Calculated properties

With HSE, we obtain for an O vacancy with added H near the interface of Hf0.5Zr0.5O2/SiO2 on Si(001) (depth 0.1 Å in the amorphous Hf0.5Zr0.5O2, from interface 2 (the first interface between SiO2 and Hf0.5Zr0.5O2)) (remark: one site in one model; the defect moves or rebonds away from this site; includes a wider rearrangement of the stack; a lower structure may be missing; the passivant doesn't stay bonded at the defect; its depth differs with its charge; not checked against measurements) an E_B for H relative to H_i 4.8 Å into a-Hf0.5Zr0.5O2 (E_F at Si VBM, E_B > 0 bound) of 0.40 eV and a hydrogen binding energy relative to the interstitial 4.8 Å inside amorphous Hf0.5Zr0.5O2, with the Fermi level at the middle of the Si band gap (positive if bound) of -0.16 eV.